{"compound": "RhCo", "space_group": "I41/amd", "system": "(101) surface, 13.0 Å film", "method": "PET-OMat-S (machine-learned potential)", "γ_surf [J/m^2]": 2.35}
{"compound": "B2CS", "space_group": "I-42d", "method": "MACE-MPA-0+D3(BJ) (machine-learned potential)", "lowest optical phonon frequency at Γ (imaginary shown as negative) [1/cm]": 316.2}
{"compound": "Nb2SiSSe", "space_group": "P3m1", "method": "rev-vdW-DF2", "theoretical bandgap energy [eV]": 0.00}
{"compound": "HfZr2Pd", "space_group": "P4/mmm", "system": "neutral Pd-on-Zr antisite, 32-atom cell", "method": "vdW-DF-cx", "density of states N(E) averaged over approximately EF ± 0.4 eV [states/eV per atom]": 0.908}